Calculated properties

At the r2SCAN meta-GGA level, Fe7Zr2 (space group C2/m, No. 12) shows a density of 7.55 g/cc, an energy relative to competing phases of 29 meV/atom, an atomization energy per atom of 5.01 eV per atom and a density of states at the Fermi level of 0.57 per eV per atom.